{"compound": "TiSi2", "space_group": "Fddd", "system": "Cd on Ti's site", "method": "optB86b-vdW on r²SCAN geometries", "remark": "not checked against measurements", "solution energy of Cd relative to bulk Cd and bulk Ti [eV]": 3.99}
{"compound": "V2AlC", "space_group": "P63/mmc", "system": "N trapped at a vacancy of V, N next to 3 Al and 2 V, including the vacancy's formation, N taken from NH3 with release of H2, removed V referred to the pure element", "method": "PBEsol on rescaled r²SCAN geometries", "remark": "not checked against measurements", "solution energy without ZPE correction [eV]": 4.24, "impurity solution energy after r2SCAN zero-point correction [eV]": 3.84}
{"compound": "N₆Ta₅", "space_group": "P6₃/mcm", "system": "Pt on the N site", "method": "RPBE on r²SCAN geometries", "remark": "not checked against measurements", "solution energy of Pt relative to bulk Pt and N₂ [eV]": 3.54}
{"compound": "Pd2Si", "space_group": "P-62m", "system": "interstitial Zn", "method": "PBEsol on r²SCAN geometries", "remark": "not checked against measurements", "dissolution energy of Zn, referenced to bulk Zn [eV]": 0.07}
{"compound": "Sc₂O₃ with an amorphous structure", "system": "one H2 molecule, lowest-energy site in one cell, centered 2.25 Å from the nearest atom of the pristine glass, shortest contact H–O 2.06 Å", "method": "r²SCAN on r²SCAN+rVV10 geometries", "remark": "not checked against measurements; a learned potential made the glass; for the intact gas, which may also react with the glass", "solution energy (relative to the free gas, negative if bound) [eV]": 0.23}
{"compound": "diniobium nitride", "space_group": "P-31m", "system": "Be on the Nb site, chemical potentials bounded by the elemental phases or spontaneous vacancy formation, competing compounds not considered", "method": "RPBE on r²SCAN geometries", "remark": "not checked against measurements", "heat of solution of bulk beryllium at the Nb-rich limit [eV]": 2.19, "heat of solution of bulk beryllium at the N-rich limit [eV]": 0.97}
{"compound": "titanium mononitride", "space_group": "Fm-3m", "system": "Cr on the Ti site, chemical potentials bounded by the elemental phases or spontaneous vacancy formation, competing compounds not considered", "method": "optB86b-vdW on r²SCAN geometries", "remark": "not checked against measurements", "heat of solution of bulk chromium at the Ti-rich limit [eV]": 1.87, "heat of solution of bulk chromium at the N-rich limit [eV]": -0.64}
{"compound": "rhodium aluminide", "space_group": "Pm-3m", "system": "I at a vacancy trap on the Rh sublattice, I coordinated by 8 Al and 6 Rh, vacancy formation energy included, I referenced to I2 gas and removed Rh to elemental Rh", "method": "RPBE on rescaled r²SCAN geometries", "remark": "not checked against measurements", "solution energy without ZPE correction [eV]": 7.46, "impurity solution energy after r2SCAN zero-point correction [eV]": 7.48}
{"compound": "Ta₃N₅ with an amorphous structure", "system": "one He atom, lowest-energy site in one cell, centered 2.37 Å from the nearest atom of the pristine glass, shortest contact He–N 2.45 Å", "method": "r²SCAN on r²SCAN+rVV10 geometries", "remark": "not checked against measurements; a learned potential made the glass", "solution energy (relative to the free gas, negative if bound) [eV]": 0.29}
{"compound": "ruthenium aluminide", "space_group": "Pm-3m", "system": "Br interstitial, favoured position for Br, neighbours 2 Al and 4 Ru, strong Al relaxation off the ideal lattice, Br supplied by Br₂ gas", "method": "RPBE on rescaled r²SCAN geometries", "remark": "not checked against measurements; the small cell strains the interstitial, raising its energy", "solution energy without ZPE correction [eV]": 6.97, "impurity solution energy after r2SCAN zero-point correction [eV]": 7.01}
{"compound": "dititanium nitride", "space_group": "P4₂/mnm", "system": "Ir interstitial", "method": "r2SCAN", "remark": "not checked against measurements; a lower, disordered structure isn't counted", "dissolution energy of Ir, referenced to bulk Ir [eV]": 3.90}
{"compound": "zirconium monocarbide", "space_group": "Fm-3m", "system": "Fe on the Zr site", "method": "r2SCAN", "remark": "not checked against measurements", "solution energy of Fe relative to bulk Fe and bulk Zr [eV]": 5.23}
{"compound": "Ta4N5", "space_group": "I4/m", "system": "Li on Ta's site", "method": "r2SCAN", "remark": "not checked against measurements", "solution energy of Li relative to bulk Li and bulk Ta [eV]": -0.07}
{"compound": "titanium diboride", "space_group": "P6/mmm", "system": "Fe interstitial", "method": "RPBE on r²SCAN geometries", "remark": "not checked against measurements; may not be converged with the cell's size", "dissolution energy of Fe, referenced to bulk Fe [eV]": 7.51}
{"compound": "pentatitanium trisilicide", "space_group": "P6₃/mcm", "system": "Rh interstitial", "method": "PBEsol on r²SCAN geometries", "remark": "not checked against measurements", "dissolution energy of Rh, referenced to bulk Rh [eV]": 0.32}
{"compound": "zirconium disilicide", "space_group": "Cmcm", "system": "La on the Si site, lowest-energy inequivalent site", "method": "r2SCAN", "remark": "not checked against measurements", "solution energy of La relative to bulk La and bulk Si [eV]": 3.46}
{"compound": "W", "space_group": "Pm-3n", "system": "Br trapped at a vacancy, the lowest of the inequivalent W sites, Br next to 10 W, including the vacancy's formation, Br taken from Br2 gas", "method": "PBEsol on rescaled r²SCAN geometries", "remark": "not checked against measurements", "solution energy without ZPE correction [eV]": 4.37, "impurity solution energy after r2SCAN zero-point correction [eV]": 4.39}
{"compound": "atomic Ir incorporated interstitially in a-C:H ([H] = 36 at.%)", "system": "net charge +1, Fermi energy at midgap, cell average over ground-state sites", "method": "DD-PBE0 on r²SCAN geometries", "remark": "not checked against measurements; the glass is a bond-switching model; charge or spin leaves the guest in some cells", "solution energy with a gas-phase Ir atom as reference [eV]": -3.18}
{"compound": "ruthenium monosilicide", "space_group": "Pm-3m", "system": "In interstitial", "method": "PBEsol on r²SCAN geometries", "remark": "not checked against measurements; it pushes an atom of Si off its site", "dissolution energy of In, referenced to bulk In [eV]": 8.09}
{"compound": "RuO2", "space_group": "P42/mnm", "system": "B trapped at a vacancy of Ru, B next to 3 O, including the vacancy's formation, B taken from B2H6 with release of H2, removed Ru referred to the pure element", "method": "r²SCAN+rVV10 on rescaled r²SCAN geometries", "remark": "not checked against measurements; run without spin, though r2SCAN would give the crystal moments", "solution energy without ZPE correction [eV]": -1.03, "impurity solution energy after r2SCAN zero-point correction [eV]": -1.31}
{"compound": "AlOs", "space_group": "Pm-3m", "system": "I interstitial, lowest-energy site, I kicks out Al and occupies its site, I coordinated by 8 Os and 7 Al, host Al displaced off-lattice, I referenced to gas-phase I2", "method": "RPBE on rescaled r²SCAN geometries", "remark": "not checked against measurements; the lowest interstitial has a host atom off its site, which may take a high barrier to reach; the small cell strains the interstitial, raising its energy", "solution energy without ZPE correction [eV]": 10.18, "impurity solution energy after r2SCAN zero-point correction [eV]": 10.21}
{"compound": "niobium trialuminide", "space_group": "I4/mmm", "system": "Rh on the Nb site, chemical potentials bounded by the elemental phases or spontaneous vacancy formation, competing compounds not considered", "method": "RPBE on r²SCAN geometries", "remark": "not checked against measurements", "heat of solution of bulk rhodium at the Nb-rich limit [eV]": 0.08, "heat of solution of bulk rhodium at the Al-rich limit [eV]": -1.60}
{"compound": "molybdenum mononitride", "space_group": "Pnma", "system": "Y on the Mo site", "method": "PBEsol on r²SCAN geometries", "remark": "not checked against measurements; the perfect host can distort, which makes this less sure", "solution energy of Y relative to bulk Y and bulk Mo [eV]": -0.86}
{"compound": "Al₃Ni₂", "space_group": "P-3m1", "system": "P at a vacancy trap on the Ni sublattice, P with 8 Al and 3 Ni neighbors, incl. vacancy formation, μ_P from PH₃ with H₂ released, μ_Ni from pure Ni", "method": "r²SCAN+rVV10 on rescaled r²SCAN geometries", "remark": "not checked against measurements", "solution energy without ZPE correction [eV]": 1.85, "impurity solution energy after r2SCAN zero-point correction [eV]": 1.65}